Within vdW-DF, chalcopyrite zinc silicon diphosphide is found to have a lowest optical phonon frequency at Γ (imaginary shown as negative) of 111.7 cm-1. InScLiCa (space group F-43m) (using the CaMgScIn cell parameters) was studied in SOGGA, where its lowest optical phonon frequency at Γ (imaginary shown as negative) equals 127.4 cm-1. Be₄Te₃Se (space group Amm2) (+3% biaxial strain parallel to (010)) was studied in AM05, where its lowest optical phonon frequency at Γ (imaginary shown as negative) equals 32.11 cm-1. Within HSE06, Cd₃MgS₃Se (space group P3m1) (under an applied pressure of 1 GPa) is found to have a lowest optical phonon frequency at Γ (imaginary shown as negative) of 33.07 cm-1. LaAuTe (space group P4/nmm) was studied in HSE06, where its lowest optical phonon frequency at Γ (imaginary shown as negative) equals 31.82 cm-1. Within MACE-MPA-0 (machine-learned potential), Pb₂Co₂ZrLa (space group P-3m1) is found to have a lowest optical phonon frequency at Γ (imaginary shown as negative) of 79.72 cm-1. Within rVV10, Re₃TaS₄Se₄ (space group P3m1) is found to have a lowest optical phonon frequency at Γ (imaginary shown as negative) of 15.67 cm-1. Cd2Zn2Se3Te (space group Pm) (+2.25% shear strain between [001] and [010]) was studied in PBEsol, where its lowest optical phonon frequency at Γ (imaginary shown as negative) equals 32.84 cm-1. Within PET-OMat-S (machine-learned potential), CaPb₂S₃ (space group P-3m1) is found to have a lowest optical phonon frequency at Γ (imaginary shown as negative) of 42.50 cm-1, an average lattice thermal conductivity at room temperature of 1.384 W/(m·K), a lattice contribution to the thermal conductivity normal to the c axis at room temperature of 1.428 W/(m·K), a κL along the c axis at room temperature of 1.295 W/(m·K) and a directionally averaged lattice thermal conductivity at room temperature without isotope scattering of 1.386 W/(m·K). Within PBEsol, ilmenite-type ZnTiO3 (space group R-3) (+1.2% biaxial strain in the (0001) plane) is found to have a lowest optical phonon frequency at Γ (imaginary shown as negative) of 130.9 cm-1, an average ε∞ of 5.938, a mean long-wavelength refractive index of 2.437 and a birefringence n∥ − n⊥ relative to the optic axis of -0.262. Ta3Cr (space group P4/mmm) was studied in SevenNet-l3i5 (machine-learned potential), where its lowest optical phonon frequency at Γ (imaginary shown as negative) equals 79.21 cm-1. Within PBEsol, Mo₂ScInO₈ (space group P-3m1) (using the InAlMo₂O₈ cell parameters) is found to have a lowest optical phonon frequency at Γ (imaginary shown as negative) of -95.94 cm-1, an average ε∞ of 4.262, a mean long-wavelength refractive index of 2.064 and a birefringence n∥ − n⊥ relative to the optic axis of -0.108. 3R-molybdenum(IV) selenide (ε_[1-100] = +0.5%, uniaxial) was studied in GFN1-xTB (tight binding), where its lowest optical phonon frequency at Γ (imaginary shown as negative) equals 130.3 cm-1. Within PET-OMat-S (machine-learned potential), HgCu₂GeS₂Te₂ (space group Fmm2) (+1.6% biaxial strain parallel to (010)) is found to have a lowest optical phonon frequency at Γ (imaginary shown as negative) of 17.98 cm-1. 4Hb-TaS2 (space group P63/mmc) (+1% biaxial strain in the (0001) plane) was studied in r2SCAN+D3(BJ), where its lowest optical phonon frequency at Γ (imaginary shown as negative) equals 19.38 cm-1. Within r2SCAN, CrV₃Zr₂ (space group R-3m) is found to have a lowest optical phonon frequency at Γ (imaginary shown as negative) of 164.2 cm-1. Cd4Se2STe (space group Pm) was studied in LDA, where its lowest optical phonon frequency at Γ (imaginary shown as negative) equals 23.26 cm-1. NaKCsAs (space group P-3m1) (using the CsKNaP cell parameters) was studied in MACE-MPA-0 (machine-learned potential), where its lowest optical phonon frequency at Γ (imaginary shown as negative) equals 31.39 cm-1. Al₃In₅P₈ (space group R3m) was studied in PET-MAD-S 1.6 (machine-learned potential), where its lowest optical phonon frequency at Γ (imaginary shown as negative) equals 31.36 cm-1, its average lattice thermal conductivity at room temperature equals 26.75 W/(m·K), its lattice contribution to the thermal conductivity normal to the c axis at room temperature equals 32.58 W/(m·K), its κL along the c axis at room temperature equals 15.09 W/(m·K) and its directionally averaged lattice thermal conductivity at room temperature without isotope scattering equals 26.84 W/(m·K). InCdLiSe₃ (space group Cm) was studied in PBEsol, where its lowest optical phonon frequency at Γ (imaginary shown as negative) equals 43.97 cm-1. MoSi₅C₆ (space group P3m1) was studied in MACE-MPA-0 (machine-learned potential), where its lowest optical phonon frequency at Γ (imaginary shown as negative) equals 90.33 cm-1. Within r2SCAN, TaNi6Sn (space group P4/mmm) (-2% biaxial strain in the (110) plane) is found to have a lowest optical phonon frequency at Γ (imaginary shown as negative) of 123.9 cm-1. manganese disilicide (MnSi₂) (space group P6₄22) (using the VSi₂ cell parameters) was studied in HSE06 (remark: doubtful), where its lowest optical phonon frequency at Γ (imaginary shown as negative) equals 60.89 cm-1. epsilon-InAu₃ was studied in HSE06, where its lowest optical phonon frequency at Γ (imaginary shown as negative) equals 46.92 cm-1. Within PET-OMat-S (machine-learned potential), ZnRh₂Mo (space group P4/mmm) is found to have a lowest optical phonon frequency at Γ (imaginary shown as negative) of 132.4 cm-1. ZrSc₂N₃ (space group Immm) (ε_[010] = -1.5%, uniaxial) was studied in SevenNet-l3i5 (machine-learned potential), where its lowest optical phonon frequency at Γ (imaginary shown as negative) equals 167.3 cm-1. In2NP (space group P3m1) (at 1.5 GPa) was studied in BEEF-vdW, where its lowest optical phonon frequency at Γ (imaginary shown as negative) equals 32.11 cm-1. Within SevenNet-0 (machine-learned potential), Ga₂SSe₂ (space group Cm) is found to have a lowest optical phonon frequency at Γ (imaginary shown as negative) of 37.26 cm-1. Within HSE06, Ga₂Cu₃Ni (space group P-3m1) is found to have a lowest optical phonon frequency at Γ (imaginary shown as negative) of 54.08 cm-1. InGa2AlAs4 (space group Amm2) (-3% uniaxial strain along [100]) was studied in r2SCAN, where its lowest optical phonon frequency at Γ (imaginary shown as negative) equals 47.73 cm-1. Within PBEsol, BaAl2Sn2 (space group I4/mmm) is found to have a lowest optical phonon frequency at Γ (imaginary shown as negative) of 52.37 cm-1, an e-ph resistivity at room temperature (I ∥ ab) of 38.03 μΩ cm, a ρph(300 K) along c of 37.92 μΩ cm, a λe-ph of 0.697 and an electron mean free path (EMFP) at room temperature of 5.986 nm. α-hafnium chloronitride was studied in r2SCAN+D3(BJ), where its lowest optical phonon frequency at Γ (imaginary shown as negative) equals 90.84 cm-1, its average lattice thermal conductivity at room temperature equals 15.35 W/(m·K) and its directionally averaged lattice thermal conductivity at room temperature without isotope scattering equals 15.72 W/(m·K).